First-principles data

With r2SCAN+rVV10, we obtain for monoclinic ZnWO4(010) covered by cubic K2PtCl6(100) an interfacial work of separation of 0.295 J m-2, a closest atomic contact across the interface of 2.58 Å and a dipole potential step across the interface of -0.937 eV.
With r2SCAN+rVV10, we obtain for cubic HfO2(110) covered by orthorhombic Si2N2O(110), coincidence cell 2 an interfacial work of separation of 2.69 J m-2, a closest atomic contact across the interface of 1.61 Å and a dipole potential step across the interface of 1.87 eV.
Calculations on monoclinic MoO2(10-1) covered by hexagonal Re(0001), coincidence cell 2 with r2SCAN+rVV10 yield an interfacial work of separation of 3.20 J m-2, a closest atomic contact across the interface of 2.08 Å and a V_CPD of 0.185 eV.
With r2SCAN+rVV10, we obtain for Pm-3m MgAg(100) on Fm-3m LaTe(100) an interfacial work of separation of 1.21 J m-2, a closest atomic contact across the interface of 3.36 Å and a V_CPD of 1.29 eV.
Calculations on MAX-phase Zr2InN(0001) covered by hexagonal Zr(0001) with r2SCAN+rVV10 yield an interfacial work of separation of 3.95 J m-2, a closest atomic contact across the interface of 3.26 Å and a V_CPD of -0.209 eV.
Calculations on orthorhombic TiSi(001) covered by tetragonal Ta2B(211) with r2SCAN+rVV10 yield an interfacial work of separation of 3.95 J m-2, a closest atomic contact across the interface of 2.13 Å and a V_CPD of 0.619 eV.
With r2SCAN+rVV10, we obtain for R-3m LiRhO2(0001) on I-42d CuGaS2(101) an interfacial work of separation of 0.490 J m-2, a closest atomic contact across the interface of 1.92 Å and a dipole potential step across the interface of -1.55 eV.
With r2SCAN+rVV10, we obtain for R-3m KPrTe2(0001) on P42/mnm TiO2(101) an interfacial work of separation of 0.322 J m-2, a closest atomic contact across the interface of 2.76 Å and a dipole potential step across the interface of -2.03 eV.
Calculations on cubic BaSnO3(110) covered by orthorhombic Sc2Te3(001) with r2SCAN+rVV10 yield an interfacial work of separation of 1.39 J m-2, a closest atomic contact across the interface of 1.98 Å and a dipole potential step across the interface of 0.515 eV.
Calculations on orthorhombic SrCaSn(100) covered by cubic ZnS(110) with r2SCAN+rVV10 yield an interfacial work of separation of 0.779 J m-2, a closest atomic contact across the interface of 2.70 Å and a dipole potential step across the interface of 1.79 eV.
Calculations on rhombohedral Bi2Se3(0001) covered by orthorhombic Ir2Si(001) with r2SCAN+rVV10 (remark: this method failed a lab check: work of separation) yield an interfacial work of separation of 1.01 J m-2.
Calculations on cubic AlAs(110) covered by cubic YZn(110) with r2SCAN+rVV10 (remark: this method failed a lab check: work of separation) yield an interfacial work of separation of 1.81 J m-2.
With r2SCAN+rVV10, we obtain for trigonal CdAs2O6(10-12) covered by L12 Ni3Si(100) (remark: this method failed a lab check: work of separation) an interfacial work of separation of 1.94 J m-2.
Calculations on fcc Cu(110) covered by cubic PtAl(100), coincidence cell 4 with r2SCAN+rVV10 yield an interfacial work of separation of 3.01 J m-2, a closest atomic contact across the interface of 2.32 Å and a V_CPD of -0.00192 eV.
With r2SCAN+rVV10, we obtain for orthorhombic Nb2B3(010) covered by orthorhombic Zr3AlN(010) an interfacial work of separation of 4.50 J m-2, a closest atomic contact across the interface of 2.75 Å and a V_CPD of -0.274 eV.
With r2SCAN+rVV10, we obtain for R32 Ni3Se2(01-12) on P6322 SrTa4O11(10-12) (remark: this method failed a lab check: work of separation) an interfacial work of separation of 0.521 J m-2.
Calculations on R-3m SrCN2(11-20) on I-42d CuGaSe2(101), fit 2 with r2SCAN+rVV10 yield an interfacial work of separation of 1.22 J m-2, a closest atomic contact across the interface of 1.93 Å and a dipole potential step across the interface of -2.35 eV.
Calculations on cubic BaZrO3(100) covered by fcc Ag(110), coincidence cell 2 with r2SCAN+rVV10 (remark: this method failed a lab check: work of separation) yield an interfacial work of separation of 1.07 J m-2.
With r2SCAN+rVV10, we obtain for c-BN(110) covered by fcc Cu(110) (remark: this method failed a lab check: work of separation) an interfacial work of separation of 1.70 J m-2.
With r2SCAN+rVV10, we obtain for hexagonal LiPd(10-10) covered by γ′-Cu3Al(100) an interfacial work of separation of 3.33 J m-2, a closest atomic contact across the interface of 2.43 Å and a V_CPD of 0.405 eV.
Calculations on cubic YbHg(110) covered by tetragonal TiAl3(112) with r2SCAN+rVV10 yield an interfacial work of separation of 2.11 J m-2, a closest atomic contact across the interface of 2.74 Å and a V_CPD of 0.746 eV.
With r2SCAN+rVV10, we obtain for P63/mcm Ta5N6(0001) on Fd-3m TiW(111) [bcc (111)] an interfacial work of separation of 4.80 J m-2, a closest atomic contact across the interface of 2.06 Å and a V_CPD of 0.635 eV.
Calculations on cubic SrTiO3(100) covered by cubic Mg3NF3(100) with r2SCAN+rVV10 yield an interfacial work of separation of 1.41 J m-2, a closest atomic contact across the interface of 1.99 Å and a dipole potential step across the interface of -1.09 eV.
Calculations on P2/c ScTaO4(110) on Pm-3m BaSnO3(110) with r2SCAN+rVV10 yield an interfacial work of separation of 1.68 J m-2, a closest atomic contact across the interface of 1.92 Å and a dipole potential step across the interface of 0.0663 eV.